First-principles data

| compound | system | method | remark | result |
|---|---|---|---|---|
| amorphous In-Ga oxide (In:Ga = 1:5) | metal atom (of those within 4 Å) whose 1s level changes most at interstitial H (charge +1) | HSE06 on r2SCAN geometries | such values missed their lab check, which had only other elements; a learned potential made the glass; some sites include a lasting rearrangement of the glass | unsigned ¹¹⁵In QCC (C_Q), avg. of 8 In sites 259 MHz; smallest absolute ¹¹⁵In quadrupole coupling constant C_Q among 8 sites where the atom is In 197 MHz; ¹¹⁵In nuclear quadrupole coupling constant C_Q (absolute value, maximum over 8 indium sites) 377 MHz; SD (1σ) of abs(C_Q) for ¹¹⁵In over 8 In sites 59 MHz; mean absolute nuclear quadrupole coupling constant C_Q of indium-115 across the 3 sites with 5 bonded oxygen neighbours 236 MHz; mean absolute nuclear quadrupole coupling constant C_Q of indium-115 across the 5 sites with 6 bonded oxygen neighbours 273 MHz |
| InGaZnO₄ in the amorphous state | metal atom (of those within 4 Å) whose 1s level changes most at interstitial H (charge +1) | r²SCAN | such values missed their lab check, which had only other elements; a learned potential made the glass; some sites include a lasting rearrangement of the glass | unsigned ¹¹⁵In QCC (C_Q), avg. of 13 In sites 226 MHz; smallest absolute ¹¹⁵In quadrupole coupling constant C_Q among 13 sites where the atom is In 53 MHz; ¹¹⁵In nuclear quadrupole coupling constant C_Q (absolute value, maximum over 13 indium sites) 338 MHz; SD (1σ) of abs(C_Q) for ¹¹⁵In over 13 In sites 73 MHz; mean absolute nuclear quadrupole coupling constant C_Q of indium-115 across the 6 sites with 6 bonded oxygen neighbours 200 MHz |
| amorphous In-Zn oxide (In:Zn = 1:1) | metal with a share of the trapped electrons at interstitial H (charge -1; with two electrons trapped on metals) | r²SCAN | such values missed their lab check, which had only other elements; a learned potential made the glass; most sites may ionize in a larger cell; some sites aren't minima in HSE06; most sites include a lasting rearrangement of the glass; most sites are probably less stable than at charge +1 | mean absolute nuclear quadrupole coupling constant C_Q of indium-115 across the 7 sites with 5 bonded oxygen neighbours 235 MHz |